trigonal In2Sn7 (space group #162), (10-10)-oriented surface, film thickness 4.9 Å / LDA (remark: doubtful: the cells may differ in a second way, such as a distortion that only some of them made, so their differences needn't come from the stated change) / density of states N(E) averaged over approximately EF ± 0.2 eV 0.581 states/eV per atom